Calculated properties

Crystal; Space group; Functional; Remark; Calculated band gap [eV]
AgCoF4; Cmmm; DFT-HSE06; not the ground state; 2.62